Calculated properties

hybrid DFT (HSE06) predicts that stannite Cu2CdSnS4 (space group I-42m) has a magnetization M of 0.00 Bohr magnetons per atom.